Computed values

bare Ru(0001) slab, reaction [C2H3O2]* + Ru(EtCp)2 → EtCp* + [C2H3O2]Ru(EtCp)* (Ru(EtCp)2 = bis(ethylcyclopentadienyl)ruthenium) at a full inhibitor layer of acetic acid (bound by AcOH → C2H3O2* + ½ H2; 7.6 per nm²), 1.57 nm² supercell
functional: r2SCAN+rVV10
remark: not checked against measurements; from a constrained structure, not a true saddle
apparent activation energy relative to the separated reactants: 7.72 eV
reaction barrier from the adsorbed state: 8.25 eV

(0001) surface of β-Si<sub>3</sub>N<sub>4</sub> covered by 6.0 NH<sub>2</sub> and 6.0 NH per nm², reaction N-H* + HfCl4 → N-HfCl3* + HCl (first ligand exchange), 1.50 nm² surface cell
functional: HSE06-D3(BJ)//r2SCAN+rVV10
remark: r2SCAN+rVV10 missed its lab check on barriers; a lower path may exist
TS energy vs. separated reactants: -0.65 eV
reverse barrier from an intermediate: 0.78 eV

amorphous SiO2 with 4.1 OH per nm², reaction [C2H5O]* + MoOCl4 → Cl* + [C2H5O]MoOCl3 at a full inhibitor layer of ethanol (bound by EtOH + OH* → C2H5O* + H2O; 3.4 per nm²), 1.45 nm² cell
functional: rev-vdW-DF2//r2SCAN+rVV10
remark: not checked against measurements; an unconfirmed saddle; one patch of a glass that a learned potential made; the slab has a lower form
apparent activation energy relative to the separated reactants: 0.55 eV
reaction barrier from the adsorbed state: 1.13 eV

amorphous Al<sub>2</sub>O<sub>3</sub> with 7.2×10¹⁴ OH/cm², reaction O-H* + MoOF4 → O-MoOF3* + HF at a full inhibitor layer of acetic acid (bound by AcOH + OH* → C2H3O2* + H2O; 5.4 per nm²), less one molecule per cell,, 1.11 nm² supercell
functional: HSE06-D3(BJ)//r2SCAN+rVV10
remark: not checked against measurements; one patch of a glass that a learned potential made; the reference layer relaxed to a lower form; the slab has a lower form
apparent activation energy relative to the separated reactants: 0.69 eV
reaction barrier from the adsorbed state: 1.73 eV
transition-state energy difference between the inhibited and uninhibited surfaces (inhibited − uninhibited, each at its best site): 2.02 eV
E(adsorbed products) − E(separated reactants): 0.20 eV
reaction energy including product desorption, relative to the separated reactants: -0.33 eV

bare Cu(111) slab, reaction [C5H4N]* + Ru(EtCp)2 → EtCp* + [C5H4N]Ru(EtCp)* (Ru(EtCp)2 = bis(ethylcyclopentadienyl)ruthenium) at a full inhibitor layer of pyridine (bound by pyridine → C5H4N* + ½ H2; 4.7 per nm²), less one molecule per cell,, 1.48 nm² supercell
functional: optB88-vdW//r2SCAN+rVV10
remark: not checked against measurements; from a constrained structure, not a true saddle
apparent activation energy relative to the separated reactants: 3.78 eV
reaction barrier from the adsorbed state: 4.90 eV

hydroxylated monoclinic HfO2(-111), with 2.3 terminal OH and 2.3 bridging OH per nm², reaction Mo(CO)6 → Mo(CO)5* + CO (neutral ligand's displacement), 1.31 nm² cell
functional: ωB97M-V//r2SCAN+rVV10
remark: not checked against measurements; the barrier may be largely the molecule's release from another site
TS energy vs. separated reactants: 0.28 eV
E<sub>b</sub>,rev referenced to the adsorbed products: 0.86 eV

bare W(110) slab, reaction HfCp2Me2 → Hf(C5H5)2Me* + Me* (HfCp2Me2 = bis(cyclopentadienyl)dimethylhafnium) at a full inhibitor layer of aniline (bound by aniline → C6H6N* + ½ H2; 2.0 per nm²), 1.48 nm² supercell
functional: rev-vdW-DF2//r2SCAN+rVV10
remark: not checked against measurements; from a constrained structure, not a true saddle
apparent activation energy relative to the separated reactants: 0.86 eV
reaction barrier from the adsorbed state: 1.69 eV
transition-state energy difference between the inhibited and uninhibited surfaces (inhibited − uninhibited, each at its best site): 2.74 eV

clean (100)-oriented TiN surface, reaction [C4H7O]* + Mo(cht)(CO)3 → [C4H7O]Mo(cht)(CO)2* + CO (Mo(cht)(CO)3 = tricarbonyl(cycloheptatriene)molybdenum) at a full inhibitor layer of butanal (bound by butanal → C4H7O* + ½ H2; 5.6 per nm²), less one molecule per cell,, 1.78 nm² supercell
functional: rev-vdW-DF2//r2SCAN+rVV10
remark: not checked against measurements; a spectator ligand has slipped on or left its metal; from a constrained structure, not a true saddle
apparent activation energy relative to the separated reactants: 1.65 eV

hydroxylated (-111) surface of monoclinic ZrO<sub>2</sub>, with 4.5 bridging OH groups per nm², reaction O-H* + Ru(tmm)(CO)3 → O-Ru(CO)3(tmm·H)* (Ru(tmm)(CO)3 = tricarbonyl(trimethylenemethane)ruthenium) at a full inhibitor layer of acetic acid (bound by AcOH + OH* → C2H3O2* + H2O; 4.5 per nm²), less one molecule per cell,, 1.33 nm² supercell
functional: HSE06-D3(BJ)//r2SCAN+rVV10
remark: not checked against measurements
apparent activation energy relative to the separated reactants: 1.15 eV
reaction barrier from the adsorbed state: 2.15 eV
transition-state energy difference between the inhibited and uninhibited surfaces (inhibited − uninhibited, each at its best site): 0.96 eV
E(adsorbed products) − E(separated reactants): 0.26 eV

bare Mo(110) slab, reaction MoOCl4 → MoOCl4* (between the inhibitors) at a full inhibitor layer of butanal (bound by butanal → C4H7O* + ½ H2; 5.9 per nm²), less one molecule per cell,, 1.54 nm² supercell
functional: optB88-vdW//r2SCAN+rVV10
remark: not checked against measurements; the top may be a constrained point on the way into the layer
apparent activation energy relative to the separated reactants: -1.07 eV

non-crystalline SiOₓ of composition x = 1.5 (Si<sub>44</sub>O<sub>66</sub> cell), reaction Si-Si + NH3 → Si-NH2 + H-Si of one molecule with one Si-Si bond, on average for 3 bonds taken as representative
functional: PBE0-D3(BJ) on r2SCAN+rVV10 geometries
remark: barely checked against measurements; the glass is a bond-switching model; probably about 0.2 eV too low, to judge by coupled cluster on molecules; many such bonds gave no path
energy of the transition state with respect to the separated reactants (free molecule and glass): 2.63 eV

carbon-doped oxide (SiCOH) with two CH3 for every three Si (amorphous Si<sub>27</sub>C<sub>18</sub>O<sub>45</sub>H<sub>54</sub> model), reaction Si-O + H2S → Si-SH + H-O of one molecule with one Si-O bond, single site chosen for a low-energy transition state: bond length 1.63 Å, Si under attack with 3 O and 1 C neighbors, departing O with 2 Si neighbors and a bond angle of 140°
functional: r2SCAN on r2SCAN+rVV10 geometries
remark: barely checked against measurements; the glass is a bond-switching model; probably about 0.2 eV too low, to judge by coupled cluster on molecules
energy of the transition state with respect to the separated reactants (free molecule and glass): 1.66 eV
barrier to reaction from the molecule's energetically most favourable state beside the bond: 1.80 eV

amorphous TiO<sub>2</sub> with 4.1×10¹⁴ OH/cm², reaction O-H* + MoCl5 → O-MoCl4* + HCl at a full inhibitor layer of ethanol (bound by EtOH + OH* → C2H5O* + H2O; 4.1 per nm²), less one molecule per cell,, 1.46 nm² supercell
functional: optB88-vdW//r2SCAN+rVV10
remark: not checked against measurements; from a constrained structure, not a true saddle; one patch of a glass that a learned potential made; the products lie above the transition state
apparent activation energy relative to the separated reactants: -0.52 eV
transition-state energy difference between the inhibited and uninhibited surfaces (inhibited − uninhibited, each at its best site): 0.38 eV